orthorhombic strontium calcium rhodium oxide SrCa₂RhO₅ (#71) by r²SCAN => electron effective mass m* 2.80 m₀
hexagonal cesium neptunium oxide CsNp₃O₉ (#191) by HSE => computed min. direct gap 2.44 eV
cubic potassium astatide (#225) by r2SCAN+rVV10 => formation energy relative to the convex hull 0.0 meV/atom, ρ 4.47 g/cm^3, ΔEf with SOC -1.375 eV/atom
monoclinic intermetallic Sc₈Ni₂Ir (#12) by r²SCAN => nearest-neighbour Sc–Ni distance 2.48 Å, nearest-neighbour Sc–Ir distance 2.73 Å
orthorhombic intermetallic Zr₂Rh₃Pt₃ (#47) by r²SCAN => resistivity–mean free path product along the worst axis 12.2 ×10⁻¹⁶ Ω m²
monoclinic C₅H₅CoN₂S₂ (#14) by r2SCAN+rVV10 => formation enthalpy 0.13 eV/atom
hexagonal intermetallic Y₃Mg₃Pd₂Cu (#189) by r²SCAN => unscreened Drude plasma energy 3.68 eV, smallest principal Drude plasma energy ħω_p 2.92 eV, lowest plasmon energy 11.67 eV, −Re(ε)/Im(ε) at a wavelength of 633 nm 0.61, solar absorptivity of the opaque material 34 %, visible light transmittance of a 10 nm film 32 %
TiNbV (P4/nmm) by r²SCAN => DOS at EF 1.01 per eV per atom
tetragonal intermetallic Ti₅RhPd₄ (#123) by r²SCAN => stiffness matrix element C11 280 GPa, stiffness matrix element C12 77.8 GPa, stiffness matrix element C13 144 GPa, stiffness matrix element C33 252 GPa, stiffness matrix element C44 75.3 GPa, stiffness matrix element C66 30.8 GPa
monoclinic Mo₂GdSbO₉ (#15) by r²SCAN => magnetic moment 0.54 μB/atom
orthorhombic palladium zinc sulfide Pd₈Zn₂S (#71) by r²SCAN => intensity reflection coefficient at 450 nm 52 %, intensity reflection coefficient at 550 nm 58 %, intensity reflection coefficient at 633 nm 58 %, intensity reflection coefficient at 650 nm 58 %
SrCu4Ga2 (I4/mcm) by r²SCAN => resistivity–mean free path product along the worst axis 16.9 ×10⁻¹⁶ Ω m²
monoclinic calcium manganese niobium oxide Ca₂MnNbO₆ (#11) by r2SCAN+U => volume per atom 11.8 A^3/atom
orthorhombic intermetallic ScZrAuZn (#25) by r²SCAN => maximum local spin magnetic moment μ_spin within a sphere 0.45 μ_B
Cs2LiCr3F12 (R-3m) by r2SCAN+U shifted to the HSE06 gap => direct absorption onset at α = 1 μm⁻¹ 5.01 eV, computed E_onset − Eg 0.16 eV, direct absorption onset at α = 10 μm⁻¹ 8.12 eV, absorption coefficient at 589 nm from direct transitions 0.00 per μm, photovoltaic efficiency limit of a 0.5 μm film from direct optical transitions 0.0 %
La4YN4 (C2/m) by r²SCAN => electron occupation of the 5d subshell per lanthanum atom 1.7, barycentre of the filled part of the La 5d band referenced to the Fermi energy -2.49 eV, electron occupation of the 4f subshell per lanthanum atom 0.2, barycentre of the filled part of the La 4f band referenced to the Fermi energy -2.45 eV, electron occupation of the 4d subshell per yttrium atom 1.4, barycentre of the filled part of the Y 4d band referenced to the Fermi energy -2.74 eV
orthorhombic rhodium zinc boride Rh₅ZnB₂ (#71) by r²SCAN => stiffness matrix element C44 105 GPa, stiffness matrix element C55 113 GPa, stiffness matrix element C66 58.3 GPa
orthorhombic intermetallic Er₃Ga₅ (#62) by r²SCAN => Er 5d partial density of states at the Fermi level per eV per Er atom 0.62, Ga 4s partial density of states at the Fermi level per eV per Ga atom 0.026, Ga 4p partial density of states at the Fermi level per eV per Ga atom 0.30
trigonal zirconium manganese antimonide ZrMnSb₂ (#164) by r²SCAN => Drude plasma frequency 4.31 eV, RMS Fermi velocity 6.50 ×10⁵ m/s, interconnect figure of merit ρλ 17.9 ×10⁻¹⁶ Ω m², minimum plasma energy ħω_p 4.11 eV, maximum plasma energy ħω_p 4.40 eV, resistivity × MFP along the best axis 16.8 ×10⁻¹⁶ Ω m²
cubic copper disulfide (#205) by r2SCAN+rVV10 => intensity reflection coefficient at 450 nm 27 %, intensity reflection coefficient at 550 nm 12 %, intensity reflection coefficient at 633 nm 8 %, intensity reflection coefficient at 650 nm 16 %
monoclinic C₉H₁₃NO₆ (#4) by r2SCAN+rVV10 => volume per atom 8.6 A^3/atom
monoclinic pentacopper silicide (#8) by r²SCAN (remark: metallic, and in good metals electrons carry most of the heat) => Pugh's ratio B/G 3.09, speed of sound (longitudinal) 5.30 km/s, vt 2.52 km/s, average sound velocity 2.84 km/s, Debye temp. 373 K, theoretical minimum κL 1.1 W m⁻¹ K⁻¹
triclinic C₇H₆BFO₃ (#2) by r2SCAN+rVV10 => electron density-of-states effective mass 9.5 m₀, effective density of states in the conduction band at 300 K 7.4e+20 cm^-3, energy separation to the next conduction band 0.10 eV, mh 16 m₀, m*_DOS,h 16 m₀, NV (300 K) 1.6e+21 cm^-3
orthorhombic intermetallic SrZn₅Ga₇ (#44) by r²SCAN => Sr 4d partial density of states at the Fermi level per eV per Sr atom 0.29, Zn 3d partial density of states at the Fermi level per eV per Zn atom 0.012, Ga 4s partial density of states at the Fermi level per eV per Ga atom 0.12, Ga 4p partial density of states at the Fermi level per eV per Ga atom 0.26